N₂ substituting for Te in freestanding monolayer 2H-MoTe₂ by HSE06 hybrid DFT (remark: such values missed their lab check) -> transition level above valence band (+2/+1) -0.17 eV, transition level below conduction band (+2/+1) 1.73 eV, transition level relative to the vacuum level (+2/+1) -5.38 eV, transition level above valence band (+1/0) 0.43 eV, transition level below conduction band (+1/0) 1.14 eV, transition level relative to the vacuum level (+1/0) -4.78 eV
O2 on Se's site in free-standing monolayer 1T-HfSe2 by HSE06 hybrid DFT (remark: a shallow level, mostly set by the cell's size; depends on the cell's size; one charge is never the lowest in HSE06 (negative U); such values missed their lab check) -> transition level above valence band (-1/-2) 0.51 eV, transition level below conduction band (-1/-2) 0.85 eV, transition level relative to the vacuum level (-1/-2) -5.63 eV
β-silicon nitride, Sc_{Si} by DD-RSH-CAM (remark: less sure for a partly filled d or f shell; a lower state may be missing; this method missed its lab check) -> transition level above valence band (0/-1) 1.30 eV, transition level below conduction band (0/-1) 5.58 eV
bixbyite In2O3 (Ia-3), Mo on In's site, in its lowest form at each charge by HSE06 hybrid DFT (remark: not checked against measurements) -> transition level above valence band (+3/+2) 1.59 eV
Cr on Se's site in free-standing monolayer 2H-WSe2 by r2SCAN+rVV10 (remark: such values missed their lab check) -> transition level above valence band (+1/0) 0.18 eV, transition level below conduction band (+1/0) 1.52 eV, transition level relative to the vacuum level (+1/0) -5.17 eV, transition level above valence band (0/-1) 1.16 eV, transition level below conduction band (0/-1) 0.54 eV, transition level relative to the vacuum level (0/-1) -4.19 eV
N on S's site in free-standing monolayer 1T-ZrS2 by HSE06 hybrid DFT (remark: a shallow level, mostly set by the cell's size; depends on the cell's size; one charge is never the lowest in HSE06 (negative U); such values missed their lab check) -> transition level above valence band (0/-1) 0.21 eV, transition level below conduction band (0/-1) 1.84 eV, transition level relative to the vacuum level (0/-1) -6.89 eV
InAl7N8 (Cm), Cr on In's site, an ordered alloy by DD-RSH-CAM (remark: less sure for a partly filled d or f shell; this method missed its lab check) -> transition level above valence band (+1/0) 2.49 eV, transition level below conduction band (+1/0) 2.73 eV, transition level above valence band (0/-1) 3.94 eV, transition level below conduction band (0/-1) 1.29 eV
indium phosphide (InP), V_{In}, net spin moment: 1 μB for charge 0, 2 μB for charge -1, metastable defect configuration for charge 0 by DD-r2SCAN (remark: the same atoms are lower as another defect; may be a broken-symmetry spin state; the spin is unsure) -> transition level above valence band (0/-1) 0.41 eV, transition level below conduction band (0/-1) 1.07 eV
3R-MoS2 (R3m), Fe on Mo's site by HSE06 hybrid DFT (remark: less sure for a partly filled d or f shell; a charge may not be stable; this method missed its lab check) -> transition level above valence band (-1/-3) 1.11 eV, transition level below conduction band (-1/-3) 0.23 eV
2H-tungsten disulfide (No. 194), Gd_{W} by r2SCAN+rVV10 with HSE06 band edges (remark: the carriers may be the host's own; not converged with the cell's size; this method missed its lab check; 4f levels left out) -> transition level above valence band (0/-1) 0.14 eV, transition level below conduction band (0/-1) 1.44 eV, transition level above valence band (-1/-2) 0.96 eV, transition level below conduction band (-1/-2) 0.62 eV
additional Ir atom in F-doped silica glass (SiOF) with 7% F, averaged over the lowest-energy site in each cell by DD-PBE0 on r2SCAN geometries (remark: not checked against measurements; the glass is a bond-switching model) -> transition level above valence band (+3/+2) 1.19 eV, transition level above valence band (+2/+1) 4.19 eV, transition level above valence band (+1/0) 5.71 eV, transition level above valence band (0/-1) 7.53 eV
substitutional vanadium at the Hf site in free-standing monolayer 1T-HfS₂ by HSE06 hybrid DFT (remark: such values missed their lab check) -> transition level above valence band (+2/0) -0.01 eV, transition level below conduction band (+2/0) 2.20 eV, transition level relative to the vacuum level (+2/0) -7.07 eV
S-site Cl in free-standing GaS single layer by rev-vdW-DF2 (remark: such values missed their lab check) -> transition level above valence band (+1/0) 1.68 eV, transition level below conduction band (+1/0) 0.75 eV, transition level relative to the vacuum level (+1/0) -4.77 eV, transition level above valence band (0/-1) 1.74 eV, transition level below conduction band (0/-1) 0.69 eV, transition level relative to the vacuum level (0/-1) -4.70 eV
boron carbide (B₄C) (No. 8), H_{C}, 2a site, CN = 4 (B), d_avg = 1.56 Å by DD-RSH-CAM (remark: this method missed its lab check) -> transition level above valence band (+1/0) 0.48 eV, transition level below conduction band (+1/0) 3.53 eV, transition level above valence band (0/-1) 1.03 eV, transition level below conduction band (0/-1) 2.98 eV
sinoite (disilicon dinitride oxide), Ruᵢ by HSE06 hybrid DFT (remark: a lower state may be missing; less sure for a partly filled d or f shell; the host's gap may be too narrow; this method missed its lab check) -> transition level above valence band (+2/+1) 1.54 eV, transition level below conduction band (+2/+1) 5.05 eV, transition level above valence band (+1/0) 3.51 eV, transition level below conduction band (+1/0) 3.09 eV, transition level above valence band (0/-1) 4.09 eV, transition level below conduction band (0/-1) 2.51 eV
hexagonal lanthana, Znᵢ by HSE06 hybrid DFT (remark: a lower state may be missing; r2SCAN misplaces the host's 4f levels; the host's gap may be too narrow; this method missed its lab check) -> transition level above valence band (+2/0) 3.66 eV, transition level below conduction band (+2/0) 1.61 eV, transition level above valence band (0/-3) 4.63 eV, transition level below conduction band (0/-3) 0.64 eV
HfO2 (Pca21), B on O's site, on the 4a site with 3 Hf + 1 O neighbours at a mean 2.21 Å by HSE06 hybrid DFT (remark: a charge may not be stable; the host's gap may be too narrow) -> transition level above valence band (0/-1) 4.21 eV, transition level below conduction band (0/-1) 1.86 eV
ZrSiO4 (I41/amd), Y on Si's site by r2SCAN with HSE06 band edges + a polaron self-interaction correction (remark: less sure for a partly filled d or f shell; the host's gap may be too narrow; the carriers probably lie mostly on the host's atoms; this method missed its lab check) -> transition level above valence band (0/-1) 1.94 eV, transition level below conduction band (0/-1) 4.51 eV
gallium nitride (GaN), W_{Ga}, ground-state structure at each charge state q by HSE06 hybrid DFT (remark: not checked against measurements) -> transition level above valence band (+3/+2) 1.45 eV, pressure coefficient of the transition level's height above the valence band (+3/+2) -16 meV/GPa, pressure coefficient of the transition level's depth below the conduction band (+3/+2) 54 meV/GPa
Se atom adsorbed on the surface of a freestanding 1T-SnSe₂ monolayer by r2SCAN+rVV10 (remark: one charge is never the lowest in HSE06 (negative U); such values missed their lab check) -> transition level above valence band (+2/+1) 0.07 eV, transition level below conduction band (+2/+1) 1.04 eV, transition level relative to the vacuum level (+2/+1) -6.27 eV, transition level above valence band (+1/0) 0.13 eV, transition level below conduction band (+1/0) 0.97 eV, transition level relative to the vacuum level (+1/0) -6.20 eV
alpha-quartz silica (No. 154), Cᵢ, ground-state structure at each charge state q by HSE06 hybrid DFT (remark: not checked against measurements) -> transition level above valence band (-1/-2) 6.88 eV
CuAu-I Ga₀.₅Al₀.₅As, Moᵢ, chemically ordered alloy by r2SCAN with HSE06 band edges (remark: a lower state may be missing; less sure for a partly filled d or f shell) -> transition level above valence band (+2/+1) 0.38 eV, transition level below conduction band (+2/+1) 1.47 eV, transition level above valence band (+1/0) 0.86 eV, transition level below conduction band (+1/0) 0.99 eV
indium nitride (InN), Cu_{In} by r2SCAN with HSE06 band edges (remark: an unsure finite-size correction; less sure for a partly filled d or f shell; this method missed its lab check) -> transition level above valence band (+2/+1) 0.34 eV, transition level below conduction band (+2/+1) 0.34 eV, transition level above valence band (+1/0) 0.62 eV, transition level below conduction band (+1/0) 0.06 eV
monoclinic zirconium dioxide (No. 14), W_{Zr}, M_tot = 0 μ_B at q = +2, M_tot = 1 μ_B at q = +1 by HISS (remark: this method missed its lab check) -> transition level above valence band (+2/+1) 3.28 eV, transition level below conduction band (+2/+1) 2.86 eV